1. product complex of the gas-phase protolysis InCp + HBr → InBr + CpH, spin multiplicity 1: PW6B95-D3(BJ)//ωB97X-D3(BJ) (remark: not checked against measurements) relative enthalpy ΔH at 298 K (isolated reactants taken as zero) -73.7 kJ mol⁻¹
2. the product complex of the gas-phase ligand exchange Ti(CH3)2Br2 + Al(CH3)3 → Ti(CH3)3Br + Al(CH3)2Br, singlet: PBE0-D3(BJ)//ωB97X-D3(BJ) (remark: not checked against measurements) relative enthalpy ΔH at 298 K (isolated reactants taken as zero) -51.4 kJ mol⁻¹
3. an intermediate of the gas-phase ligand exchange NiCl2 + SiH2Cl2 → NiHCl + SiHCl3, triplet, with both the old and the new bonds: r2SCAN-D4//ωB97X-D3(BJ) (ωB97X-V for some structures) (remark: not checked against measurements) relative enthalpy ΔH at 298 K (isolated reactants taken as zero) 9.2 kJ mol⁻¹
4. prereaction complex for gas-phase formation of Ta(CH<sub>3</sub>CH<sub>2</sub>O)Br<sub>4</sub> and HBr from TaBr<sub>5</sub> and CH<sub>3</sub>CH<sub>2</sub>OH by protonolysis, spin multiplicity 1: PBE0-D3(BJ)//ωB97X-D3(BJ) (remark: not checked against measurements) relative enthalpy ΔH at 298 K (isolated reactants taken as zero) -83.0 kJ mol⁻¹
5. reactant complex of the gas-phase abstraction Ru(CH2CHCHCH2)(PhEt) + O → Ru(cyclo[C(CH2CH2)CHCHCHCHCH])(CH2CHCHCH2) + OH, triplet; PhEt: ethylbenzene: PBE0-D3(BJ)//ωB97X-D3(BJ) (remark: not checked against measurements) relative enthalpy ΔH at 298 K (isolated reactants taken as zero) -212.1 kJ mol⁻¹
6. product complex of the gas-phase ligand exchange Mo((CH3)3CN)2(N(CH3)2)2 + AlH3 → MoH((CH3)3CN)2(N(CH3)2) + AlH2(N(CH3)2), spin multiplicity 1: r2SCAN-D4//ωB97X-D3(BJ) (remark: not checked against measurements) relative enthalpy ΔH at 298 K (isolated reactants taken as zero) -202.3 kJ mol⁻¹
7. reactant complex of the gas-phase protolysis Co(tmeda)Cl2 + H2O2 → Co(tmeda)(OOH)Cl + HCl, quartet; tmeda: tetramethylethylenediamine: PBE0-D3(BJ)//ωB97X-D3(BJ) (remark: not checked against measurements) relative enthalpy ΔH at 298 K (isolated reactants taken as zero) -60.7 kJ mol⁻¹
8. reactant complex of the gas-phase protolysis NiH(tmeda)Cl + H2 → NiH2(tmeda) + HCl, triplet; tmeda: tetramethylethylenediamine: ωB97M-V//ωB97X-D3(BJ) (remark: not checked against measurements; a ground state's spin is unsure) relative enthalpy ΔH at 298 K (isolated reactants taken as zero) -1.2 kJ mol⁻¹
9. the reactant complex of the gas-phase protolysis Ta(CH3)3(OH)Cl + H2O → Ta(CH3)3(OH)2 + HCl, singlet: PBE0-D3(BJ)//ωB97X-D3(BJ) (remark: not checked against measurements) relative enthalpy ΔH at 298 K (isolated reactants taken as zero) -18.2 kJ mol⁻¹
10. intermediate of the gas-phase reaction Si(OCH<sub>3</sub>)<sub>3</sub>(CH<sub>2</sub>CH<sub>2</sub>CH<sub>3</sub>) + Si(OH)(OSiH<sub>3</sub>)<sub>3</sub> -> Si(OH)(OCH<sub>3</sub>)<sub>2</sub>(CH<sub>2</sub>CH<sub>2</sub>CH<sub>3</sub>) + Si(OCH<sub>3</sub>)(OSiH<sub>3</sub>)<sub>3</sub>, singlet, with both the old and the new bonds; second reactant: a molecular model of a lone silanol; surface modeled: silica: ωB97M-V//ωB97X-D3(BJ) (remark: not checked against measurements) relative enthalpy ΔH at 298 K (isolated reactants taken as zero) 34.5 kJ mol⁻¹
11. reactant complex of the gas-phase reaction Hf(CH3O)(MeCp)2(CH3) + Si(O)(OSiH3)2 → Hf(OSi(CH3)(OSiH3)2)(CH3O)(MeCp)2, singlet; second reactant: a molecular model of a silanone, which is an Si=O; surface modeled: silica: r2SCAN-D4//ωB97X-D3(BJ) (remark: not checked against measurements) relative enthalpy ΔH at 298 K (isolated reactants taken as zero) -104.8 kJ mol⁻¹
12. prereaction complex for gas-phase formation of Sn(OH)<sub>4</sub> and HCl from Sn(OH)<sub>3</sub>Cl and H<sub>2</sub>O by protonolysis, spin multiplicity 1: PBE0-D3(BJ)//ωB97X-D3(BJ) (remark: not checked against measurements) relative enthalpy ΔH at 298 K (isolated reactants taken as zero) -48.1 kJ mol⁻¹
13. intermediate of the gas-phase protolysis Ru(CH2CHCH2)2(cod) + HCl → Ru(CH2CHCH2)(cod)Cl + CH3CHCH2, singlet, whose only reacting bonds are the old Ru-C and the new H-C; cod: 1,5-cyclooctadiene: ωB97M-V//ωB97X-D3(BJ) (remark: not checked against measurements) relative enthalpy ΔH at 298 K (isolated reactants taken as zero) 59.3 kJ mol⁻¹
14. product complex for the gas-phase protonolysis reaction Pt(CH<sub>3</sub>O)F<sub>5</sub> + CH<sub>3</sub>OH → Pt(CH<sub>3</sub>O)<sub>2</sub>F<sub>4</sub> + HF, on the triplet surface: PBE0-D3(BJ)//ωB97X-D3(BJ) (remark: not checked against measurements; a species has a lower, rearranged form; strong spin-orbit coupling is left out) relative enthalpy ΔH at 298 K (isolated reactants taken as zero) -150.0 kJ mol⁻¹
15. reactant complex of the gas-phase reaction RuCp2 + Si(NH2)(OSiH3)3 → Ru(NH2)Cp + Si(OSiH3)3(cyclo[CHCHCHCHCH]), singlet; second reactant: a molecular model of an amino group on oxide; surface modeled: silicon oxynitride: PBE0-D3(BJ)//ωB97X-D3(BJ) (remark: not checked against measurements) relative enthalpy ΔH at 298 K (isolated reactants taken as zero) -33.6 kJ mol⁻¹
16. precursor complex for the gas-phase Ta(CH<sub>3</sub>)<sub>3</sub>Cl<sub>2</sub> + SiHCl → Ta(SiHCl<sub>2</sub>)(CH<sub>3</sub>)<sub>3</sub>Cl insertion, spin multiplicity 1: ωB97M-V//ωB97X-D3(BJ) (remark: not checked against measurements) relative enthalpy ΔH at 298 K (isolated reactants taken as zero) -73.0 kJ mol⁻¹
17. the reactant complex of the gas-phase protolysis Al(CH3CH(CH3)O)(CH3)F + HF → Al(CH3CH(CH3)O)F2 + CH4, singlet: r2SCAN-D4//ωB97X-D3(BJ) (remark: not checked against measurements) relative enthalpy ΔH at 298 K (isolated reactants taken as zero) -50.8 kJ mol⁻¹
18. prereaction complex for gas-phase formation of Nb(PH<sub>2</sub>)F<sub>4</sub> and HF from NbF<sub>5</sub> and PH<sub>3</sub> by protonolysis, spin multiplicity 1: PBE0-D3(BJ)//ωB97X-D3(BJ) (remark: not checked against measurements) relative enthalpy ΔH at 298 K (isolated reactants taken as zero) -48.7 kJ mol⁻¹
19. encounter complex for gas-phase conversion of Ta(CH₃)₃Cl₂ and AlCl₃ into Ta(CH₃)₂Cl₃ and Al(CH₃)Cl₂ by ligand exchange, spin-zero state: PW6B95-D3(BJ)//ωB97X-D3(BJ) (remark: not checked against measurements) relative enthalpy ΔH at 298 K (isolated reactants taken as zero) -77.9 kJ mol⁻¹
20. reactant complex of the gas-phase protolysis Rh(EtCp)(cod) + HCl → Rh(cod)Cl + EtCpH, singlet; EtCpH: 1-ethylcyclopentadiene, cod: 1,5-cyclooctadiene: ωB97M-V//ωB97X-D3(BJ) (remark: not checked against measurements) relative enthalpy ΔH at 298 K (isolated reactants taken as zero) -28.8 kJ mol⁻¹
21. the product complex of the gas-phase ligand exchange Ir(CH2CHCHCH2)Cp + Al(CH3)3 → Ir(CH2CHCHCH2)(CH3) + Al(CH3)2Cp, singlet: r2SCAN-D4//ωB97X-D3(BJ) (remark: not checked against measurements) relative enthalpy ΔH at 298 K (isolated reactants taken as zero) 1.2 kJ mol⁻¹
22. intermediate in the gas-phase ligand metathesis Rh(CH<sub>2</sub>CHCH<sub>2</sub>)(CO)<sub>2</sub> + SiCl(CH<sub>3</sub>)<sub>3</sub> → RhCl(CO)<sub>2</sub> + Si(CH<sub>2</sub>CHCH<sub>2</sub>)(CH<sub>3</sub>)<sub>3</sub>, spin singlet, Rh-C retained and Rh-Cl formed, other reacting bonds absent: PW6B95-D3(BJ)//ωB97X-D3(BJ) (remark: not checked against measurements) relative enthalpy ΔH at 298 K (isolated reactants taken as zero) 54.6 kJ mol⁻¹
23. intermediate in the insertion channel leading to Ru(SiCl₃)Cl(CO)₃ in the gas-phase RuCl₂(CO)₃ + SiCl₂ reaction, in the singlet state, with the new bonds and those yet to be cleaved: PW6B95-D3(BJ)//ωB97X-D3(BJ) (remark: not checked against measurements) relative enthalpy ΔH at 298 K (isolated reactants taken as zero) -233.7 kJ mol⁻¹
24. complex of V(N(CH<sub>3</sub>)<sub>2</sub>)3(HCOO) with HN(CH<sub>3</sub>)<sub>2</sub> formed in the gas-phase protolysis of V(N(CH<sub>3</sub>)<sub>2</sub>)4 by HCOOH, spin multiplicity 2: PW6B95-D3(BJ)//ωB97X-D3(BJ) (remark: not checked against measurements) relative enthalpy ΔH at 298 K (isolated reactants taken as zero) -104.4 kJ mol⁻¹